Compound	Symmetry	Case	Theory	Remark	Result	experimental value
TiTaO4	P2/c	(001) surface, 5.0 Å film	DFT-PBEsol	-	magnetic moment per atom 0.07 μ_B/atom	-
FeCoPt2	No. 139	-	BEEF-vdW	doubtful: it includes the strain energy of another functional's geometry	formation energy -0.15 eV per atom	-
rhombohedral V2O3	-	(10-11) slab, 6.0 Å thick film	DFT-r2SCAN	-	mean nearest-neighbour (NN) spacing 1.862 Å; slab thickness between the outermost nuclei 6.008 Å; minimum nearest-neighbour distance 1.806 Å	-
β-V2O5	-	vanadium-site Li (4-fold site), sublattice concentration 1/8	r²SCAN+D3(BJ)	-	total spin moment m_s of the cell 4 Bohr magnetons; maximum site-projected spin moment 1.258 Bohr magnetons	-
Zn4O3S	No. 121	(100) slab, 9.6 Å thick film	DFT-r2SCAN	-	surface energy γ 1.73 J/m2	-
NaBe2Zn2P3	No. 12	-	DFT-PBEsol	-	a-axis length 6.698 Å; b-axis lattice constant 3.869 Å; unit-cell edge length c 10.32 Å; calculated density 3.368 g cm⁻³; mean nearest-neighbour (NN) spacing 2.317 Å; average distance d_avg from Be to the 3 nearest atoms 2.329 Å	-
LaIrGe2	-	(001) film, about 9 Å thick, with Ni for the outermost Ir	DFT-PBEsol	-	DOS within ~0.2 eV of E_F 0.535 states/eV per atom	-
Pb5S2SeTe2	Imm2	(010) surface, 9.3 Å film	revTPSS	-	ionization energy 4.56 eV	-
Co2Ge	No. 129	(001) slab, 5.8 Å thick film	rev-vdW-DF2	-	E_vac − E_F 4.76 eV	-
BaAl2S4	No. 125	(100) slab, 15.3 Å thick film	DFT-r2SCAN	-	ionization energy 6.46 eV	-
Y4Ag3Zn	No. 123	(110) slab, 5.0 Å thick film	HISS	doubtful: it includes the strain energy of another functional's geometry	surface energy γ 1.12 J/m2	-
MgScNi	P-62m	(10-10) surface, 6.1 Å film	r²SCAN+rVV10	-	calculated energy band gap 0.00 eV	-
SnAsS	No. 2	-	PBE0-1/3	-	calculated energy band gap 2.40 eV	-
URuGa	No. 189	(10-10) slab, 5.8 Å thick film	MACE-MPA-0 (machine-learned potential)	-	surface energy γ 1.58 J/m2	-
Hf6PtTe2	No. 189	(10-10) slab, 13.2 Å thick film	rMS-RPBEl	-	DOS within ~0.2 eV of E_F 0.857 states/eV per atom	-
Mo3Ir	Pm-3n	-	DFT-r2SCAN	-	a-axis length 4.967 Å	a = 4.968 Å (A15)